r2SCAN run on Au5Mg4Sb (space group P4/mmm) finished: plasma frequency = 6.26 eV, root mean square (RMS) electron velocity on the Fermi surface = 10.2 ×10⁵ m/s, λ × ρ_0 = 13.4 ×10⁻¹⁶ Ω m², lowest plasma frequency ω_p = 4.99 eV, maximum plasma frequency = 6.80 eV, ρ_0λ along the best axis = 11.5 ×10⁻¹⁶ Ω m²
r2SCAN run on Fe4Er3Ge4 (space group Immm) finished: plasma frequency = 1.66 eV, root mean square (RMS) electron velocity on the Fermi surface = 1.81 ×10⁵ m/s, λ × ρ_0 = 35.2 ×10⁻¹⁶ Ω m², lowest plasma frequency ω_p = 1.34 eV, maximum plasma frequency = 1.96 eV, ρ_0λ along the best axis = 27.3 ×10⁻¹⁶ Ω m²
r2SCAN run on Al2ZnAu6 (space group Fmmm) finished: plasma frequency = 8.03 eV, root mean square (RMS) electron velocity on the Fermi surface = 12.8 ×10⁵ m/s, λ × ρ_0 = 9.98 ×10⁻¹⁶ Ω m², lowest plasma frequency ω_p = 8.01 eV, maximum plasma frequency = 8.08 eV, ρ_0λ along the best axis = 9.81 ×10⁻¹⁶ Ω m²
r2SCAN run on Zn3PdHf4 (space group P4/mmm) finished: plasma frequency = 2.93 eV, root mean square (RMS) electron velocity on the Fermi surface = 3.45 ×10⁵ m/s, λ × ρ_0 = 22.4 ×10⁻¹⁶ Ω m², lowest plasma frequency ω_p = 2.04 eV, maximum plasma frequency = 3.28 eV, ρ_0λ along the best axis = 18.3 ×10⁻¹⁶ Ω m²